Computed values

Calculations on TiVSi4 (110) [F222, #22] (4.1 Å film) with LDA yield a work function of 4.17 eV.
Calculations on a (110) slab of lithium zinc phosphide (about 14 Å thick, with In for the outermost Li) with PBE yield an electron affinity of 3.04 eV.
With LDA, we obtain for rutile stannic oxide (001) (6.5 Å film) (remark: doubtful: it includes the strain energy of another functional's geometry) a surface energy of 2.17 J/m².
Calculations on a neutral Cu interstitial in MoSiC2 [P63mc] (32-atom cell) with PBE yield a largest shift of a host atom of 0.789 Å.